CH₃CH₂OH(a) → CH₃CH₂O(a) + H(a) on Ru(0001) precovered with 0.6 p-cymene/nm², 1.59 nm² cell, cymene: p-cymene by optB88-vdW//rev-vdW-DF2 (remark: the same calculation in rev-vdW-DF2 missed its lab check on clean surfaces' barriers; any barrier to entering the layer is left out) → saddle-point energy with respect to the gaseous reactant -0.25 eV
HCHO(ads) → CH₂(ads) + O(ads) on Mo(110) at a C₆H₆ precoverage of 1.7 nm⁻², simulation cell of 1.75 nm² in the surface plane by RPBE//rev-vdW-DF2 (remark: any barrier to entering the layer is left out) → saddle-point energy with respect to the gaseous reactant -0.90 eV